Within r²SCAN, interstitial H near the interface of amorphous Al2O3 on amorphous InGa3Zn2O8 (1.5 Å into the amorphous InGa3Zn2O8 from interface 2, bonded to 1 O at charge +1, bonded to 1 Al + 1 Zn at charge -1) (remark: one site in one model; shallow levels aren't counted) is found to have a q for E_VBM ≤ EF ≤ E_CBM in a-InGa3Zn2O8 of 1 e.
oxygen vacancy with incorporated fluorine near the interface between amorphous HfO2 and the amorphous InGa3Zn2O8 beneath it (in the amorphous HfO2, 1.0 Å away from interface 1) was studied in HISS (remark: one site in one model; shallow levels aren't counted; includes a wider rearrangement of the stack), where its q for E_VBM ≤ EF ≤ E_CBM in a-InGa3Zn2O8 equals 1 e.